Calculated properties

compound & system & theory & remark & QTAIM charge of the molecule [e] & maximum bond length in the molecule [Å] & maximum displacement magnitude among the glass matrix atoms [Å] & glass strain energy [eV] \\
\hline
a-Si:H with 10 at.% H (H$_{12}$Si$_{108}$ model) & one NH3 molecule, bottleneck of one cell, centre to nearest atom in the undisturbed glass: 1.72 Å, closest contact: H–H 1.70 Å, transition state & r2SCAN+rVV10 & a learned potential made the glass; for the intact gas, which may also react with the glass; what the saddle joins is unconfirmed; a lower path may be missing; the top is approximate, as no saddle converged & -0.07 & 1.018 & 0.77 & 0.61 \\